{"compound": "O vacancy near the HfO2/SiO2/Si0.75Ge0.25(001) interface (Si0.75Ge0.25 strained to Si)", "system": "0.7 Å into the amorphous SiO2 from interface 1, the upper (001) face of Si0.75Ge0.25 against SiO2, total charge 0, reaction: Si-Si + H2 → Si-H + H-Si", "method": "RPBE + transition-state theory with a kT/h prefactor", "remark": "one path at one site in one model; the reactants have a lower arrangement; not checked against measurements", "log10 of the zero-point-energy-corrected forward reaction frequency in Hz (s⁻¹) at 125 °C": 0.0, "log10 of the zero-point-energy-corrected forward reaction frequency in Hz (s⁻¹) at 400 °C": 5.5}
{"compound": "Si dangling bond (backed by two Si and one O) near the interface of SiO2 on Si(001) (model 3)", "system": "0.7 Å into the Si from interface 2, total charge 0, reaction: Si-H → bare Si + H in a nearby bond", "method": "r2SCAN + transition-state theory with a kT/h prefactor", "remark": "one path at one site in one model; the same calculation in HSE06 missed its lab check", "log10 of the zero-point-energy-corrected forward reaction frequency in Hz (s⁻¹) at 125 °C": -22.5, "log10 of the zero-point-energy-corrected forward reaction frequency in Hz (s⁻¹) at 400 °C": -7.8, "base-10 logarithm of the reverse rate constant (s⁻¹) including zero-point energy at 125 °C": 4.1, "base-10 logarithm of the reverse rate constant (s⁻¹) including zero-point energy at 400 °C": 7.9}
{"compound": "an O vacancy near the interface of Al2O3 on cation-terminated In0.5Ga0.5As(001)", "system": "5.8 Å into the amorphous Al2O3 from interface 1, the upper cation-terminated (001) face of In0.5Ga0.5As against Al2O3, total charge +2, reaction: H in the O vacancy + H on a nearby anion → the vacancy + H2", "method": "r2SCAN + transition-state theory with a kT/h prefactor", "remark": "one path at one site in one model; not checked against measurements", "log10 of the zero-point-energy-corrected forward reaction frequency in Hz (s⁻¹) at 125 °C": 8.7, "log10 of the zero-point-energy-corrected forward reaction frequency in Hz (s⁻¹) at 400 °C": 10.7}
{"compound": "C dangling bond (three Si back bonds) near the interface of SiO2 with the polar faces of 4H-SiC", "system": "0.8 Å into the 4H-SiC from interface 2, the C face, (000-1), of 4H-SiC against SiO2, total charge 0, reaction: C-H + HF → C-F + H2", "method": "RPBE + transition-state theory with a kT/h prefactor", "remark": "one path at one site in one model; not checked against measurements", "log10 of the zero-point-energy-corrected forward reaction frequency in Hz (s⁻¹) at 125 °C": -52.2, "log10 of the zero-point-energy-corrected forward reaction frequency in Hz (s⁻¹) at 400 °C": -25.4, "base-10 logarithm of the reverse rate constant (s⁻¹) including zero-point energy at 125 °C": -27.0, "base-10 logarithm of the reverse rate constant (s⁻¹) including zero-point energy at 400 °C": -10.4}
{"compound": "dangling bond on an N atom bonded to three Ga, near Si3N4/polar-GaN interfaces", "system": "0.8 Å into the GaN from interface 2, the N face, (000-1), of GaN against Si3N4, total charge 0, reaction: N-H → bare N + H on a nearby anion", "method": "r2SCAN + transition-state theory with a kT/h prefactor", "remark": "one path at one site in one model; not checked against measurements", "log10 of the zero-point-energy-corrected forward reaction frequency in Hz (s⁻¹) at 125 °C": 5.6, "log10 of the zero-point-energy-corrected forward reaction frequency in Hz (s⁻¹) at 400 °C": 8.8, "base-10 logarithm of the reverse rate constant (s⁻¹) including zero-point energy at 125 °C": 6.9, "base-10 logarithm of the reverse rate constant (s⁻¹) including zero-point energy at 400 °C": 9.6}
{"compound": "defect-free In-O bonding site near the interface of an a-SiO2 film on a-InGaZnO4 (model 2)", "system": "0.4 Å into the amorphous SiO2 from interface 1, total charge 0, reaction: In-O + NH3 → In-NH2 + H-O", "method": "RPBE + transition-state theory with a kT/h prefactor", "remark": "one path at one site in one model; the bonds that change differ from those named; may include a change elsewhere in the stack; not checked against measurements", "log10 of the zero-point-energy-corrected forward reaction frequency in Hz (s⁻¹) at 125 °C": -23.6, "log10 of the zero-point-energy-corrected forward reaction frequency in Hz (s⁻¹) at 400 °C": -8.5, "base-10 logarithm of the reverse rate constant (s⁻¹) including zero-point energy at 125 °C": 7.5, "base-10 logarithm of the reverse rate constant (s⁻¹) including zero-point energy at 400 °C": 9.9}
{"compound": "Si dangling bond back-bonded to two O atoms and one Si atom near the SiO2/Si0.75Ge0.25(110) interface (Si0.75Ge0.25 strained to Si)", "system": "1.4 Å into the amorphous SiO2 from interface 1, total charge 0, reaction: Si-H → H in one of that atom's back bonds", "method": "HISS + transition-state theory with a kT/h prefactor", "remark": "one path at one site in one model; the bonds that change differ from those named; a lower spin state wasn't relaxed; the same calculation in HSE06 missed its lab check", "log10 of the zero-point-energy-corrected forward reaction frequency in Hz (s⁻¹) at 125 °C": -23.2, "log10 of the zero-point-energy-corrected forward reaction frequency in Hz (s⁻¹) at 400 °C": -8.2, "base-10 logarithm of the reverse rate constant (s⁻¹) including zero-point energy at 125 °C": 0.7, "base-10 logarithm of the reverse rate constant (s⁻¹) including zero-point energy at 400 °C": 5.9}
{"compound": "regular B-N bond near the interface of h-BN on monolayer MoS2", "system": "1.8 Å into the h-BN from interface 1, total charge 0, reaction: among the atoms of B-N + H2, a step that breaks H-H and forms B-H and N-H", "method": "HISS + transition-state theory with a kT/h prefactor", "remark": "one path at one site in one model; a more direct path may be much lower; an end point may not be fully relaxed; may include a change elsewhere in the stack; not checked against measurements", "log10 of the zero-point-energy-corrected forward reaction frequency in Hz (s⁻¹) at 125 °C": -10.5, "log10 of the zero-point-energy-corrected forward reaction frequency in Hz (s⁻¹) at 400 °C": -0.7, "base-10 logarithm of the reverse rate constant (s⁻¹) including zero-point energy at 125 °C": 7.4, "base-10 logarithm of the reverse rate constant (s⁻¹) including zero-point energy at 400 °C": 9.9}